Calculated properties

1. coincidence interface of NiAl(110) with Al-terminated α-Al2O3(0001), 8:5 heterointerface supercell, azimuthal angle 0°, misfit strain of -1.8% and -3.7% accommodated in Al2O3: GGA-PBEsol (remark: not checked against measurements; an idealized interface; the partner is strained, as a thick film wouldn't be; a lower structure may exist; the conductor's atoms have changed the termination) W_sep for cleavage within the NiAl, interfacial NiAl layer left on the interface 3.56 J m-2
2. coincidence interface of NiAl(110) with Ru(0001), 8:15 coincidence cell, rotation angle 30°, Ru strained by -0.2% and -2.2%: RPBE (remark: not checked against measurements; an idealized interface) W_sep for cleavage within the NiAl, interfacial NiAl layer left on the interface 2.92 J m-2
3. the coincidence interface of NiAl(110) with Si-terminated 3C-SiC(111), matched at 10:14 surface cells, rotated by 10.9°, SiC strained by 1.4% and -0.6%: RPBE (remark: not checked against measurements; an idealized interface) W_sep for cleavage within the NiAl, interfacial NiAl layer left on the interface 2.84 J m-2
4. coincidence interface of NiAl(110) with Ta-terminated WC-type TaN(0001), 13:20 heterointerface supercell, azimuthal angle 16.1°, misfit strain of 1.5% and -0.6% accommodated in TaN: r²SCAN (remark: not checked against measurements; an idealized interface) W_sep for cleavage within the NiAl, interfacial NiAl layer left on the interface 3.11 J m-2